Calculated properties

## rubidium bromide RbBr3 (No. 2)
PET-OMAD-S (machine-learned potential) results
energy of formation: -1.06 eV/atom
observed: RbBr3 (Pnma): formation enthalpy -100 kcal/mol (298 K)